{"compound": "α-cristobalite SiO2(101) with 4.9 single silanols per nm²", "system": "surface O atom (bonded to H and Si, and to Al of the adsorbate; 0.1 Å above the adsorbate-free surface's top heavy atom) beside intact adsorbed AlMe2F, coverage 0.61 per nm²", "method": "r²SCAN on r²SCAN+rVV10 geometries", "initial-state Bader charge of O (no core hole) [e]": -1.54, "atoms-in-molecules (AIM) charge on O with the core vacancy present and its charge counted [e]": -0.93}
{"compound": "HfZrO4", "space_group": "#7", "system": "C_O-C_O complex, polar orthorhombic host with alternating hafnium and zirconium (001) planes, -2 charge state, on two oxygen sites, one with 2 Hf neighbors at 2.12–2.24 Å and 2 Zr at 2.15–2.26 Å, one with 2 Zr at 2.03–2.16 Å and 1 Hf at 2.13 Å", "method": "r²SCAN", "O Bader charge (one atom, 3.0 Å from the defect center) [e]": -1.32, "O Bader charge (one atom, 3.1 Å from the defect center) [e]": -1.32, "mean QTAIM charge q(O) of 2 atoms 3.2 Å from the centre of the defect [e]": -1.33, "O Bader charge (one atom, 3.3 Å from the defect center) [e]": -1.33, "Hf Bader charge (one atom, 3.5 Å from the defect center) [e]": 2.61, "O Bader charge (one atom, 3.5 Å from the defect center) [e]": -1.32}
{"compound": "bare (010) surface of NiSi (space group Pnma, b < a and b < c)", "system": "O atom (bonded to 2 Si of the surface) of reacted O3 (split into O (on Si) and 2 × O (on Ni and Si)), adsorbed at an areal density of 0.89/nm²", "method": "r²SCAN on r²SCAN+rVV10 geometries", "remark": "the thin slab distorts; the surface is metastable, as it has a lower form; other products may be lower", "initial-state Bader charge of O (no core hole) [e]": -1.59, "atoms-in-molecules (AIM) charge on O with the core vacancy present and its charge counted [e]": -0.98, "change in adsorbate Bader electron population from the ground state to the core-hole state (overestimates electron transfer)": 0.41}
{"compound": "tetragonal rutile SnO2", "system": "Ag_Sn, q = +1", "method": "r²SCAN", "mean QTAIM charge q(O) of 6 atoms 2.0 Å from the centre of the defect [e]": -1.05, "mean QTAIM charge q(Sn) of 2 atoms 3.2 Å from the centre of the defect [e]": 2.58, "mean QTAIM charge q(O) of 4 atoms 3.6 Å from the centre of the defect [e]": -1.28, "mean QTAIM charge q(Sn) of 3 atoms 3.7 Å from the centre of the defect [e]": 2.58, "mean QTAIM charge q(O) of 2 atoms 4.6 Å from the centre of the defect [e]": -1.26}
{"compound": "fluorinated m-HfO2(-111) slab with 18.3 F atoms per nm² of surface", "system": "surface O atom (bonded to 3 Hf; 4.7 Å below the adsorbate-free surface's top heavy atom; one of 3 alike) beside intact adsorbed acetylacetone (enol), adsorbed at an areal density of 0.76/nm²", "method": "r²SCAN on r²SCAN+rVV10 geometries", "remark": "the surface is metastable, as it has a lower form; a bond of the surface opens", "initial-state Bader charge of O (no core hole) [e]": -1.27, "atoms-in-molecules (AIM) charge on O with the core vacancy present and its charge counted [e]": -0.77, "spread of the O 1s initial-state shifts across like atoms (highest minus lowest) [eV]": 0.34}
{"compound": "bare Ir(111) surface", "system": "O atom (in CO; bonded to C; one of 2 alike) of reacted Mo(CO)6 (split into C4MoO4 (on Ir) and 2 × CO (on Ir)), adsorbed at an areal density of 0.98/nm²", "method": "r²SCAN on r²SCAN+rVV10 geometries", "remark": "other products may be lower", "initial-state Bader charge of O (no core hole) [e]": -1.10, "atoms-in-molecules (AIM) charge on O with the core vacancy present and its charge counted [e]": -0.69, "change in adsorbate Bader electron population from the ground state to the core-hole state (overestimates electron transfer)": 0.98, "spread of the O 1s initial-state shifts across like atoms (highest minus lowest) [eV]": 0.06}
{"compound": "alpha-Al2O3", "space_group": "R-3c", "system": "F on O's site next to Ga on Al's site, charge -1", "method": "r²SCAN", "O Bader charge (one atom, 3.0 Å from the defect center) [e]": -1.68, "mean QTAIM charge q(O) of 2 atoms 3.2 Å from the centre of the defect [e]": -1.67, "O Bader charge (one atom, 3.3 Å from the defect center) [e]": -1.64, "O Bader charge (one atom, 3.4 Å from the defect center) [e]": -1.68, "Al Bader charge (one atom, 3.4 Å from the defect center) [e]": 2.53, "Al Bader charge (one atom, 3.7 Å from the defect center) [e]": 2.52}
{"compound": "bare (-111) surface of monoclinic ZrO2", "system": "O atom (bonded to C, and to Zr of the surface) of intact adsorbed acetic acid, adsorbed at an areal density of 0.75/nm²", "method": "r²SCAN on r²SCAN+rVV10 geometries", "remark": "at best metastable, as a reacted form is lower", "initial-state Bader charge of O (no core hole) [e]": -1.26, "atoms-in-molecules (AIM) charge on O with the core vacancy present and its charge counted [e]": -0.72, "change in adsorbate Bader electron population from the ground state to the core-hole state (overestimates electron transfer)": 0.32}